Simulation summary

Formula; Case; Theory; Remark; Result
C interstitial near the Al2O3/4H-SiC(0001) interface; 1.7 Å into the 4H-SiC from interface 2, the C face, (000-1), of 4H-SiC against Al2O3, bonded to 2 C at charge +2, bonded to 2 C + 1 Si at charge -2, Fermi level at the VBM of 4H-SiC, against graphite; HISS; "one site in one model; includes a wider rearrangement of the stack; the defect moves or rebonds away from this site; not converged with the cell's size; not checked against measurements"; "ΔHf (q = +2) -0.11 eV; ΔHf (q = +1) 1.49 eV; ΔHf (q = 0) 2.55 eV; ΔHf (q = -1) 4.43 eV; ΔHf (q = -2) 7.59 eV"
amorphous In-Zn mixed oxide with a molar In-to-Zn ratio of 2:1; "O atom (bonded to 3 In and 1 Zn; 3.40 Å from the defect) at interstitial H (charge -1; as H on metal; nearest metals Zn at 2.0 Å, In at 2.0 Å, Zn at 2.0 Å, Zn at 2.3 Å and Zn at 3.1 Å)"; LAK on r2SCAN geometries; "such values missed their lab check; a learned potential made the glass; it may ionize in a larger cell; usually not the lowest form at this charge"; C_Q(¹⁷O) 3.37 MHz
reaction Ir(MeCp)(chd)* → Ir(cyclo[CH2CHCHCHCHCH])(MeCp)* + H* on Ir(111) precovered with 5.6 CO per nm²; 1.61 nm² cell, chd: 1,3-cyclohexadiene; RPBE//rev-vdW-DF2; it binds differently on the clean surface; transition-state energy relative to that on the clean surface, both referenced to the gas phase 0.20 eV
an extra Sn atom in amorphous In2O3; charge +4, mean over cells; r2SCAN+rVV10 on r2SCAN geometries; "not checked against measurements; a learned potential made the glass; a lower path may be missing"; ΔE‡ for 10 Å migration from the lowest-energy site 3.57 eV